First-principles data

| Crystal | Case | Theory | Remark | Reaction Gibbs free energy (T = 100 °C, p = 1 bar) [kJ mol⁻¹] | Reaction Gibbs free energy (T = 200 °C, p = 1 bar) [kJ mol⁻¹] | Reaction Gibbs free energy (T = 300 °C, p = 1 bar) [kJ mol⁻¹] | Reaction Gibbs free energy (T = 400 °C, p = 1 bar) [kJ mol⁻¹] |
|---|---|---|---|---|---|---|---|
| reaction in which gaseous Ir(acac)(CO)2 and BCl3 swap ligands to produce gaseous IrCl(CO)2 and BCl2OC(CH3)(CHC(CH3)(O)) | acac: acetylacetonate | ωB97M-V//ωB97X-D3(BJ) | not checked against measurements | -17.4 | -19.3 | -21.1 | -23.0 |
| gas-phase ligand-exchange reaction SiF4 + SiH3N(CH3)2 → SiF3N(CH3)2 + SiH3F | - | ωB97M-V//ωB97X-D3(BJ) | not checked against measurements | -16.0 | -15.8 | -15.5 | -15.1 |